First-principles data

When an O atom (bonded to 3 In and 1 Zn; 2.36 Å from the defect) at interstitial H (charge -1; as a hydroxyl; nearest metals Ga at 2.4 Å, In at 2.5 Å, Zn at 2.6 Å, In at 2.7 Å and Zn at 2.7 Å) in melt-quenched amorphous InGaZnO4 (quench rate 270 K/ps) is calculated with HSE06 on r2SCAN geometries (remark: such values missed their lab check; a learned potential made the glass; it may ionize in a larger cell; metals trap two of the electrons, and in HSE06 such forms are almost never as stable as charge +1; includes a lasting rearrangement of the glass), the C_Q(¹⁷O) is 1.53 MHz.
We ran HSE06 on r2SCAN geometries on an O atom (bonded to 2 In and 2 Zn at 1.95 to 2.52 Å) in amorphous In-Ga-Zn oxide (In:Ga:Zn = 4:2:3) (defect-free, quenched sample 4) (remark: such values missed their lab check; a learned potential made the glass) and found that its C_Q(¹⁷O) is 2.68 MHz.